Calculated properties

* substrate-free HfO2 film with a thickness of 6 cation layers, cut parallel to the (001) plane of the polar Pca21 crystal, polar axis c, with 1 H2O taken up on each face and 1 × (H⁺ taken off on the positive face and H⁺ added on the negative face) per 26 Å² cell: r2SCAN+rVV10 (remark: not checked against measurements) mean d(M–O_2c) at the P⁺ surface 1.99 angstrom, ⟨q_Bader⟩ of O_2c at the positive polar surface -1.28 e, mean d(M–O_4c) at the P⁺ surface 2.20 angstrom, ⟨q_Bader⟩ of O_4c at the positive polar surface -1.36 e, d_avg(OH–cation) for 2-fold coordination at the positive polar surface 2.23 angstrom, ⟨q_Bader⟩ for OH coordinated by 2 cations on the positive polar face -0.70 e